Calculated properties

We ran DFT-r2SCAN on Na3PSe4 (Pmn2_1) and found that its mean electron effective mass is 0.48 electron masses. We ran DFT (LDA) on ZnPb6S2Se5 (R3m) and found that its mean electron effective mass is 0.51 electron masses. We ran DFT-PBEsol on MgGeN2 (R3m) (remark: doubtful: the gap is so narrow that the bands may be inverted) and found that its mean electron effective mass is 0.10 electron masses. When NaIrS2 (P-3m1) is calculated with TASK, the mean electron effective mass is 0.50 electron masses. We ran TM on Rb3ClBr2 (P-3m1) and found that its mean electron effective mass is 0.40 electron masses. When MgCdZn2S4 (I-4) is calculated with rev-vdW-DF2, the mean electron effective mass is 0.18 electron masses. We ran vdW-DF-cx on WAl6O12 (R-3) (remark: doubtful) and found that its mean electron effective mass is 6.44 electron masses. We ran DFT (LDA) on TiZnF6 (C2/m) and found that its mean electron effective mass is 3.17 electron masses. We ran DFT-PBEsol on Zn2Hg2MgSe5 (I-4m2) and found that its mean electron effective mass is 0.04 electron masses. When Cd4SSeTe2 (P-42m) is calculated with DFT (LDA), the mean electron effective mass is 0.04 electron masses. When LiZnH3 (R-3c) is calculated with optB88-vdW, the mean electron effective mass is 0.47 electron masses. We ran DFT-PBEsol on ZnNa4P2 (R-3m) and found that its mean electron effective mass is 0.20 electron masses. When K3H2F (I4/mmm) is calculated with DFT-HSE06, the mean electron effective mass is 0.80 electron masses. We ran HLE16 on Bi2BeKCs3 (R3m) and found that its mean electron effective mass is 0.36 electron masses. When K4H2O2BrCl (Pm) is calculated with DFT-PBEsol, the mean electron effective mass is 0.43 electron masses. We ran DFT-PBEsol on AgLi3Br2 (I4/mmm) and found that its mean electron effective mass is 0.08 electron masses.